crystal; space group; theory; V/N [Å³ per atom]
Mg3Sb2O8; R-3m; r2SCAN; 12
hexagonal TiW3CN3; P-6m2; PBEsol; 10